DFT results

compound	space group	case	theory	remark	work function [eV]	experimental value
Y2RhPd	#225	(1 1 0) face, film 4.8 angstroms in thickness	r2SCAN+SOC	doubtful	3.10	-
PtCu5Zn6	#71	(0 0 1) face, film 11.5 angstroms in thickness	hybrid DFT (HSE06)	-	4.41	-
Sc3Pd2In3	#189	(10-10) face, film 12.8 angstroms in thickness	optB88-vdW	-	3.82	-
niobium (Nb)	#227	(1 1 1) face, film 11.0 angstroms in thickness	DFT-PBEsol	-	4.30	Nb (Im-3m): work function 4.37 eV (single crystal, (111) face, recommended from several methods)
RhAuIn4	-	slab cut parallel to the (101) plane, film thickness ~7 Å, {111}-oriented with respect to the parent cubic axes, Al in place of the outermost In	DFT (LDA)	-	4.20	-
Nb3W3Mo2	#71	(1 0 0) face, film 9.0 angstroms in thickness	optPBE-vdW	-	4.68	-
ScAu5	#12	(0 1 0) face, film 8.1 angstroms in thickness	MS1	-	4.52	-
CoPt2Cu	-	slab cut parallel to the (110) plane, ≈8 Å thick, Co → Rh substitution at the outermost Co sites	vdW-DF2	-	5.58	-